Computed values

With r2SCAN on r2SCAN+rVV10 geometries, we obtain for a surface Hf atom (bonded to 6 O, and to O of the adsorbate; 2.0 Å below the adsorbate-free surface's top heavy atom; one of 2 alike) beside intact adsorbed Hf(OMe)4 on hydroxylated m-HfO2(-111) with terminal and bridging OH coverages of 2.3 and 2.3 nm⁻² (coverage = 0.76/nm2) (remark: a bond of the surface opens) a Bader charge on Hf in the ground state of 2.65 e, a Bader charge on Hf in the core-hole state, including the charge of the hole of 2.79 e and an initial-state Hf 4f7/2 CLS range over like atoms (max − min) of 0.05 eV.